## rhombohedral CsPbCl$_3$ [R3m], under biaxial strain of +1% in the (0001) plane, other dimensions fixed
HSE06@PBE results
calculated band gap: 2.57 eV

## Ru2PtNiGe4 [Pm], +2% uniaxial strain along [100], other dimensions held
DFT-PBEsol results
average nearest-neighbor distance ⟨d$_{NN}$⟩: 2.445 Å
shortest bond length from Pt to its first coordination sphere: 2.484 Å
longest Pt–X distance (X = first-shell neighbor): 3.206 Å

## tetragonal BaAl$_2$HfO$_6$ [P4/mmm], at p = 6 GPa
DFT-PBE results
remark: without LO-TO splitting
maximum zone-center phonon frequency (no LO-TO splitting): 879 cm⁻¹

## orthorhombic RbYOTe [Pmm2]
MACE-MPA-0 (machine-learned potential) results
volume: 34.2 Å3/atom

## TiWS3Se [P3m1]
optB88-vdW results
volume: 19.7 Å3/atom

## ScBiO2Te [I4mm]
GW (G0W0 from PBE) results
calculated band gap: 1.31 eV

## Zn$_2$SeTe, two-dimensional crystal, lattice parameters set to Sn$_2$SeTe values
DFT-PBEsol results
remark: doubtful: a control may not isolate what it is meant to, or may not be quite as described
electron affinity: 4.11 eV

## SrNb2C2 [P2/m]
DFT (r2SCAN) results
length of lattice vector a: 5.030 Å
b: 3.269 Å
c: 5.803 Å
crystal density: 5.614 g/cm³
average nearest-neighbor distance ⟨d$_{NN}$⟩: 2.217 Å
interaxial angle β in the conventional cell: 112.8 °

## Sr3CoIrO6 [R-3c], +4.5% biaxial strain in the (0001) plane, other dimensions held
DFT-PBEsol results
calculated band gap: 0.00 eV

## tetragonal Sr$_2$HfTiO$_6$ [I4/m]
DFT-PBEsol results
volume: 12.6 Å3/atom

## cubic Ba$_2$PbSnO$_6$ [Fm$\bar{3}$m], at p = 6 GPa
DFT-PBEsol results
volume: 14.2 Å3/atom

## tetragonal MgSnO$_2$ [P4mm]
r2SCAN+D3(BJ) results
hole conductivity effective mass (directional harmonic mean): 1.616 m_e